First-principles data

1. monoclinic hafnium oxide (P2_1/c, monoclinic), silver interstitial (Ag_{i}), charge 0, spin 1/2, about C1 symmetry, nucleus: Ag with 3 O at 2.13 to 2.32 Å and 4 Hf at 2.57 to 2.83 Å, part of the defect and with the most spin: DD-PBE0 on HSE06 geometries (remark: transition-metal guests' couplings missed their lab check; this charge is never the stable one) silver-107 anisotropic hyperfine interaction parameter b (with A∥ = a + 2b) -11.4 MHz
2. HZO (Pc, monoclinic), silver on the hafnium site (AgHf), polar orthorhombic phase, Hf and Zr in alternate (001) planes, charge +1, spin 1, about C1 symmetry, nucleus: Ag with 5 O at 1.98 to 2.52 Å, part of the defect, 2.52 Å from the atom with the most spin: PBEsol on HSE06 geometries (remark: transition-metal guests' couplings missed their lab check; a lower, rearranged state exists; the orbital term is left out, and may be large) silver-107 anisotropic hyperfine interaction parameter b (with A∥ = a + 2b) -3.75 MHz